According to LAK, Zn3CdTe4 (space group P-43m) (remark: doubtful: it includes the strain energy of another functional's geometry) has a mixing enthalpy with respect to R3m ZnTe and R3m CdTe of 12.78 meV/atom.
According to bond-order (force field), ZnCdTe2 (space group Pm) has a mixing enthalpy with respect to R3m ZnTe and R3m CdTe of 5.563 meV/atom.